the SiFI* → SiF* + I* step on the Si-terminated PtSi(011) slab (axes b < a < c) was studied in rev-vdW-DF2 (remark: not checked against measurements), where its reaction energy relative to isolated adsorbed species, without coadsorbate interactions equals -0.44 eV. Within optB88-vdW//rev-vdW-DF2, splitting of chemisorbed CH3C(CH2)NCHC into adsorbed CH2C(CH2)NCHC and a hydrogen adatom on Si-terminated NiSi2(111) (remark: not checked against measurements) is found to have a reaction energy relative to isolated adsorbed species, without coadsorbate interactions of -0.26 eV. Within optB88-vdW//rev-vdW-DF2, the reaction SiHBr2* → SiBr2* + H* on Si-terminated Mo3Si(110) (remark: not checked against measurements) is found to have a reaction energy relative to isolated adsorbed species, without coadsorbate interactions of 0.29 eV. Within rev-vdW-DF2, HF* → F* + H* on O-precovered Mo(110) (10.7 O/nm²) (simulation cell of 1.12 nm² in the surface plane) (remark: not checked against measurements; the layer rearranges into a lower form than its reference; the layer has a lower arrangement that the search missed) is found to have a reaction energy relative to isolated adsorbed species, without coadsorbate interactions of -1.18 eV. Within PBE0-D3(BJ) on r²SCAN+rVV10 geometries, the reaction Zr-O + H2O → Zr-OH + H-O of one molecule with one Zr-O bond in glassy ZrSiO4 (min. found across such bonds) (remark: the same calculation in r2SCAN+rVV10 missed its lab check on reaction energies; a learned potential made the glass; the search is unsure in glasses with a metal; the attacked bond doesn't fully break) is found to have an overall reaction energy from the free gas molecule and guest-free glass to the product (negative if downhill) of -1.47 eV. Within rev-vdW-DF2//r²SCAN+rVV10, the etch step (*Si)2(*SiH)SiBr + HCl(g) → (*Si)2SiBrCl + *SiH2 (HCl breaking the Si-Si dimer bond) on Si(100)-2×1 with the dangling bond of every dimer atom saturated by one H (periodic slab with a lateral area of 1.18 nm²) (remark: not checked against measurements) is found to have a ΔE (separated reactants → product) of -0.59 eV. Within r²SCAN+rVV10//rev-vdW-DF2, cleavage of SiCl2CH2CHCH2* into CH2CHCH2* and SiCl2* on MnP-type RhSi(011) terminated by Si (axis convention b < a < c) (remark: not checked against measurements) is found to have a reaction energy relative to isolated adsorbed species, without coadsorbate interactions of -0.09 eV. Within r²SCAN+rVV10, the reaction OH* + iPrOH → OiPr* + H2O (iPrOH = isopropanol) on amorphous SiO2 with a methylated surface, used as a model of SiOCH, having 2.8 Si-CH3 and 1.4 OH per square nanometer (lateral cell area: 1.45 nm²) (remark: not checked against measurements; one patch of a glass that a learned potential made; the slab may have a lower form) is found to have a reaction energy before product desorption, relative to the separated reactants of -0.57 eV, a reaction energy to the fully separated products, referenced to the separated reactants of -0.27 eV and an energy required to desorb the gaseous product of 0.29 eV. Within optB88-vdW//rev-vdW-DF2, CH2CHCH2* dissociation to CH2CHCH* + H* at the (111) surface of rhodium (remark: not checked against measurements) is found to have a reaction energy relative to isolated adsorbed species, without coadsorbate interactions of 0.17 eV. the reaction SiHOCH(CH2N(CH3)2)(CH3)* → dmap* + SiH* on Cu(111) (dmap: 1-dimethylamino-2-propoxide) was studied in rev-vdW-DF2 (remark: not checked against measurements), where its reaction energy relative to isolated adsorbed species, without coadsorbate interactions equals 0.71 eV. Within PBE0-D3(BJ) on r²SCAN+rVV10 geometries, the reaction Si-C + H2O → Si-OH + H-C of one molecule with one Si-C bond in CH2-bridged OSG (SiCOH) with CH2 at 25% of the bridging sites (modeled as Si32C16O48H32) (min. found across such bonds) (remark: the same calculation in r2SCAN+rVV10 missed its lab check on reaction energies; the glass is a bond-switching model) is found to have an overall reaction energy from the free gas molecule and guest-free glass to the product (negative if downhill) of -1.15 eV. The reaction Ga (second layer) + Ge (top layer) → Ga (top layer) + Ge (second layer) (direct exchange between the top two layers; the two bonded atoms swap places directly, with no adatom or vacancy to help) on clean germanium (001) surface with a 2×1 reconstruction (2.56 nm² slab cell) was studied in r²SCAN+rVV10 (remark: not checked against measurements), where its reaction energy equals -0.26 eV and its ΔE to the best-site product found equals -0.42 eV. The reaction HfI4 → HfI3* + I* at a full inhibitor layer of acetylacetone (enol) (bound by Hacac → C5H7O2* + ½ H2; 2.5 per nm²) on Ru (0001), bare (lateral cell area: 1.57 nm²) was studied in optB88-vdW//r²SCAN+rVV10 (remark: not checked against measurements; other bonds change too; the inhibitors move aside, over an unknown barrier), where its reaction energy before product desorption, relative to the separated reactants equals -2.18 eV. Within rev-vdW-DF2, the reaction Ir(acac)2* + H* → Ir(acac)* + Hacac* on Al/Ir-terminated IrAl(110) (Hacac: acetylacetone (enol), acac: acetylacetonate) (remark: this method puts whole depositions too far uphill) is found to have a reaction energy relative to isolated adsorbed species, without coadsorbate interactions of 0.22 eV. Within r²SCAN+rVV10//rev-vdW-DF2, the conversion of adsorbed Ti(NH2)I and adsorbed hydrogen into adsorbed Ti(NH2) and adsorbed HI on N/Ti-terminated TiN(100) (remark: this method puts whole depositions too far uphill) is found to have a reaction energy relative to isolated adsorbed species, without coadsorbate interactions of 2.92 eV. Within r²SCAN+rVV10//rev-vdW-DF2, Si2H6* + Br* → SiH3SiH2* + HBr* on the Si-terminated C49-TiSi2(021) surface (lattice parameters a < c < b) (remark: not checked against measurements) is found to have a reaction energy relative to isolated adsorbed species, without coadsorbate interactions of 0.57 eV.